Li₂Sr₄Cd₃P₆ [Cmcm, No. 63] by r2SCAN + SOC → valence spin splitting 0.00 meV, valence spin splitting coefficient α 0.00 eV Å, conduction spin splitting 0.00 meV, conduction spin splitting coefficient α 0.00 eV Å
C₄H₇N₉ [P2₁/c, No. 14] by r2SCAN + SOC → valence spin splitting 0.00 meV, valence spin splitting coefficient α 0.00 eV Å, conduction spin splitting 0.00 meV, conduction spin splitting coefficient α 0.00 eV Å